interstitial H in amorphous In-Zn-O with an In/Zn atomic ratio of 2/1, 168-atom supercell, sample 7, E_F at the CBM, referenced to ½H₂ / HISS (remark: a learned potential made the glass; not checked against measurements) / formation energy of the energetically most favourable site, charge +1 -1.18 eV
reaction SiH₃CH₃* → CH₃* + SiH₃* on Ru/Si-terminated CsCl-type RuSi(110) precovered with 14.4 Si per nm², surface cell area 0.97 nm² / r2SCAN+rVV10//rev-vdW-DF2 (remark: the same calculation in rev-vdW-DF2 missed its lab check on clean surfaces' barriers; it binds differently on the clean surface) / E_TS(covered) − E_TS(clean), both relative to the gas phase 2.22 eV
tetragonal ZnMgSe₂ (P4̄m2, tetragonal), substitutional Nb impurity at the Mg site (Nb_Mg), ordered alloy / HSE06 (remark: less sure for a partly filled d or f shell; a charge may not be stable; the host's gap may be too narrow) / ε(3+/2+) − E_v 0.14 eV / E_c − ε(3+/2+) 2.80 eV
elementary step N₂H₄* → NH₂NH* + H* on CO-covered Ru(0001) with 9.8 preadsorbed CO per nm², surface cell area 1.02 nm² / rev-vdW-DF2 / r(N···H) of the scissile bond in the transition structure 1.39 Å / rigid-slab imaginary frequency at the first-order saddle point, given as a positive number 1188 cm⁻¹ / net QTAIM charge on the adsorbate in the transition state 0.13 e / ZPE difference between transition state and initial state -0.20 eV
gas-phase dissociative ionization e⁻ + W(CO)5(NMe3) → W(CO)5 + NMe3⁺ + 2 e⁻ / PBE0-D3(BJ)//ωB97X-D3(BJ) (remark: not checked against measurements) / thermochemical threshold E_th(0 K) 9.09 eV
homogeneous gas reaction in which TiHI₃ and BH₃ swap ligands to yield TiH₂I₂ and BH₂I / CCSD(T)//ωB97X-D3(BJ) (remark: not checked against measurements) / ΔH_r(T = 298 K) 127.7 kJ/mol
O interstitial at SiO₂/4H-SiC interfaces on the two polar faces, 0.7 Å into the amorphous SiO2 from interface 1, the Si face, (0001), of 4H-SiC against SiO2, bonded to 1 C + 1 Si at charge +2, bonded to 1 Si at charge -2 / HSE06 (remark: one site in one model; this method missed its lab check) / C1̄3 Fermi contact hyperfine constant A_iso of the most spin-polarized atom, charge state -1 96.1 MHz
wurtzite-structure AlN with 6.25% anion-site occupancy by oxygen and 2.08% charge-compensating metal-site vacancies, (0001) film at +3% biaxial strain, Al47N45O3 cell, uniform polarization reversal through the layered hexagonal structure / LDA / half of the polarisation reversal 2P_s along the c-axis 116.2 μC/cm²